Q: What does r2SCAN give for Ba4Mn6BiSbAs6 (Immm)?
A: The modulus of rigidity is 29 GPa and the elastic modulus is 72 GPa.

Q: What does r2SCAN+rVV10 give for Fe2(S2)(SO4)2·22H2O (P-1)?
A: The formation energy with respect to competing phases is 25 meV atom⁻¹.

Q: What does r2SCAN give for LiCeO2 (P4/mmm)?
A: The average volume per atom is 12 A^3/atom.

Task: estimate the r2SCAN+rVV10 result for Zn3Sb2P4 (P-1).
Answer: ΔHf -0.2 eV/atom

Q: What does r2SCAN+rVV10 give for Bi3S5 (C2/m)?
A: The net magnetization is 0.0 μ_B/atom.

Q: What does r2SCAN, at 300 K with vibrations give for TiVN2 (I41/amd)?
A: The equilibrium volume at 300 K (r2SCAN + phonons) is 9.38 A^3/atom.

Task: estimate the r2SCAN result for PtSi2O6 (P42/mnm).
Answer: calculated lowest direct bandgap 2.29 eV

Q: What does a learned potential, on a structure that the potential relaxed and DFT didn't give for Na4HgZnO4 (P4/mmm)?
A: The volume after relaxation with a machine-learning interatomic potential instead of DFT is 14.76 A^3/atom, the ΔEf with both energy and relaxation from an ML potential instead of DFT is -1.377 eV/atom and the energy relative to competing phases from a machine-learning potential, on a geometry optimized with the potential but not with DFT is 59 meV atom⁻¹.

Q: What does r2SCAN give for Co2GeS4 (I-4)?
A: The average volume per atom is 20 A^3/atom.

Q: What does r2SCAN+rVV10 give for Mg3SbN (Pm-3m)?
A: The bulk modulus is 88 GPa.

Q: What does HSE06 give for GaAlS3 (Pnma)?
A: The net magnetization is 0.0 μ_B/atom.

Task: estimate the HSE06 result for (KrF2)2·HF (Cm).
Answer: calculated lowest direct bandgap 5.08 eV

Q: What does r2SCAN+rVV10 give for YAuF6 (Pna21)?
A: The average volume per atom is 15 A^3/atom.

Task: estimate the r2SCAN result for BaNi2Fe2N4 (P21/m) (remark: the magnetic order is undecided).
Answer: maximum local magnetic moment 2.79 μ_B, saturation magnetization 0.06 T, absolute spin polarisation at the Fermi level 2 % and energetic preference for ferromagnetism over the lowest-lying alternative ordering -231 meV per magnetic atom

Q: What does r2SCAN+rVV10 give for RuTaO5 (P21/c)?
A: The ΔHf is -2.1 eV/atom.

Q: What does r2SCAN+rVV10 give for CrNb3Se8 (P-3m1)?
A: The spin-spiral energy gain over the lowest collinear state is 0.0 meV per magnetic atom, the spin-spiral twist rate q is 0 ° per nm, the angular deviation δθ from collinearity for the nearest twisted spin pair in the magnetic spiral is 0.00 deg and the fractional lowering of the spin-twist energy by competing exchange is 100 %.

Task: estimate the r2SCAN+rVV10 result for Rh2SbTe6 (Pnnm).
Answer: ΔHf -0.3 eV/atom

Q: What does r2SCAN give for double perovskite Ba2ScSbO6?
A: The ρ_calc is 6.42 g/cm³, the formation energy with respect to competing phases is -126 meV atom⁻¹ and the E_coh is 5.72 eV/atom.
As measured, Ba2ScSbO6 (tetragonal) has a density of 6.54 g/cm³.

Q: What does r2SCAN give for Co2Be2H (P4/mmm)?
A: The average volume per atom is 7 A^3/atom.

Q: What does r2SCAN+U+rVV10 give for TiCO3 (P1)?
A: The average volume per atom is 11 A^3/atom.

Task: estimate the r2SCAN+rVV10 result for MnSb2Se5 (P21/m).
Answer: ρ_calc 5.44 g/cm³, formation energy with respect to competing phases 51 meV atom⁻¹, E_coh 3.21 eV/atom and density of states at the Fermi level 0.19 per eV per atom

Q: What does r2SCAN give for InZr2TiN5 (Cm)?
A: The ΔHf is -1.3 eV/atom.

Q: What does r2SCAN+rVV10 give for Tl2MgSnTe4 (C2/c)?
A: The ρ_calc is 6.01 g/cm³, the formation energy with respect to competing phases is 74 meV atom⁻¹ and the E_coh is 2.91 eV/atom.

Task: estimate the r2SCAN result for α-NaVO3 (C2/c).
Answer: ΔHf -2.5 eV/atom
In experiments on NaVO3 (C2/c), the formation enthalpy is -1151 kJ/mol (298 K).

Q: What does r2SCAN+U give for PbNi2TiO6 (R3)?
A: The average volume per atom is 11 A^3/atom.

Q: What does r2SCAN give for rhombohedral Cr2S3 (R-3) (remark: the magnetic order is undecided)?
A: The maximum local magnetic moment is 2.65 μ_B, the saturation magnetization is 0.00 T and the energetic preference for ferromagnetism over the lowest-lying alternative ordering is -21 meV per magnetic atom.
In experiments on Cr2S3 (R-3), the ordered moment is 1.82 μB (β, for Cr, 4.2 K, Cr III site).

Q: What does r2SCAN give for Ta37Ni26Ga15 (C2/m) (without spin polarization)?
A: The ΔHf is -0.3 eV/atom.

Q: What does r2SCAN+DMFT at 600 K, paramagnetic give for Cu3GeSi2O9 (P21/m)?
A: The max. long-lived local moment mz (DMFT, PM phase) is 0.88 μ_B.

Task: estimate the r2SCAN result for a (01-11) slab of ScMo2Re2C4 (P-3m1).
Answer: E_surf 2.7 J m-2

Q: What does r2SCAN give for the (112) surface of NbAs (I41md)?
A: The E_surf is 1.9 J m-2.

Q: What does r2SCAN+rVV10 give for CuBi3 (Pmna)?
A: The ΔHf is 0.1 eV/atom.

Task: estimate the r2SCAN result for a (210) slab of ScFe4Si2 (Pnnm).
Answer: E_surf 2.3 J m-2